Simulation summary

| compound | space group | case | method | lowest optical phonon at the zone centre (negative if imaginary) [cm⁻¹] |
|---|---|---|---|---|
| InAlN2 | P3m1, No. 156 | external pressure of 3 GPa | GGA-PBE | 142.3 |